{"formula": "NaLaTi2O6", "sg": "R3", "case": "neutral point defect Ti_Na, 40-atom cell, from the pure elements", "xc": "PBEsol", "defect formation energy [eV]": 0.28}
{"formula": "ordered In0.5Ga0.5As", "sg": "Pmc21", "case": "neutral point defect As_Ga, 32-atom cell, from the pure elements", "xc": "r²SCAN", "defect formation energy [eV]": 2.17}
{"formula": "K3Ag3Sb2", "sg": "R-3m", "case": "neutral Ag vacancy, 32-atom cell, from the pure elements", "xc": "r²SCAN+rVV10", "defect formation energy [eV]": 1.06}
{"formula": "La3Rh2AgIn3", "sg": "P31m", "case": "neutral point defect La_In, 27-atom cell, from the pure elements", "xc": "r²SCAN", "defect formation energy [eV]": 0.58}
{"formula": "Sn4PtS10", "sg": "P-3m1", "case": "neutral point defect V_Sn (site 1 of 2), 45-atom cell, from the pure elements", "xc": "PET-OMat-S+D3(BJ) (machine-learned potential)", "defect formation energy [eV]": 4.96}
{"formula": "Ta4VN5", "sg": "P-6m2", "case": "neutral point defect O_i, 40-atom cell, from the pure elements", "xc": "r²SCAN", "defect formation energy [eV]": 4.82}
{"formula": "Ti6InBi", "sg": "Amm2", "case": "neutral Ti vacancy (site 3 of 4), 32-atom cell, from the pure elements", "xc": "r²SCAN", "defect formation energy [eV]": 1.28}
{"formula": "ZrIrRhIn", "sg": "I-4m2", "case": "neutral point defect V_Ir, 32-atom cell, from the pure elements", "xc": "r²SCAN+D3(BJ)-ATM+SOC", "remark": "doubtful: it includes the strain energy of another functional's geometry", "defect formation energy [eV]": 1.89}
{"formula": "RbKPb2As2", "sg": "P3m1", "case": "neutral Li interstitial, 24-atom cell, from the pure elements", "xc": "MS1", "remark": "doubtful", "defect formation energy [eV]": 0.12}
{"formula": "CaCoNiGe2", "sg": "I-4m2", "case": "neutral point defect V_Co, 25-atom cell, from the pure elements", "xc": "PBEsol", "defect formation energy [eV]": 0.62}
{"formula": "LaTi2Ir2", "sg": "I4/mmm", "case": "neutral point defect Ir_Ti, 25-atom cell, from the pure elements", "xc": "r²SCAN", "defect formation energy [eV]": 0.79}
{"formula": "Ba2SrUO6", "sg": "R-3", "case": "neutral point defect V_Ba, 30-atom cell, from the pure elements", "xc": "MACE-MPA-0 (machine-learned potential)", "defect formation energy [eV]": 7.06}
{"formula": "In6Ga2TeSe7", "case": "neutral point defect V_In (site 3 of 6) in a sheet, 32-atom cell, from the pure elements", "xc": "r²SCAN", "defect formation energy [eV]": 2.46}
{"formula": "Zr4GaGeC2", "sg": "P-6m2", "case": "neutral Zr interstitial, 32-atom cell, from the pure elements", "xc": "BEEF-vdW", "remark": "doubtful: it includes the strain energy of another functional's geometry", "defect formation energy [eV]": 1.50}
{"formula": "YNb2Al4", "sg": "I4/mmm", "case": "neutral point defect Al_Nb, 28-atom cell, from the pure elements", "xc": "TPSS", "remark": "doubtful: it includes the strain energy of another functional's geometry", "defect formation energy [eV]": 0.50}
{"formula": "Sc3Co2Pd", "sg": "P4/mmm", "case": "neutral point defect Sc_Co, 24-atom cell, from the pure elements", "xc": "PBEsol", "defect formation energy [eV]": 2.10}